Simulation summary

Q: What does HSE06 hybrid DFT give for MgCdS2 (P213)?
A: The theoretical energy gap is 2.39 eV.

Task: estimate the HSE06 hybrid DFT result for potassium disilicate (Cccm, no. 66).
Answer: theoretical energy gap 6.04 eV

Q: What does r2SCAN meta-GGA give for NaNi2FeO6 (Cmcm, no. 63)?
A: The theoretical energy gap is 0.00 eV.

Task: estimate the r2SCAN+rVV10 result for Ca2Ge2ICl5 (P3m1, no. 156).
Answer: theoretical energy gap 0.13 eV